| formula | symmetry | functional | remark | highest optical phonon frequency at Γ [cm-1] |
|---|---|---|---|---|
| Ag3SeTaTe3 | R3m | PET-OMat-S (machine-learned potential) | without LO-TO splitting | 262 |